DFT results

Calculations on WIrRh<sub>2</sub> (Cmcm, no. 63) with LDA (remark: doubtful: it includes the strain energy of another functional's geometry) yield an energy of mixing from WIr3 and WRh3 in the P63/mmc structure of -7.040 meV/atom.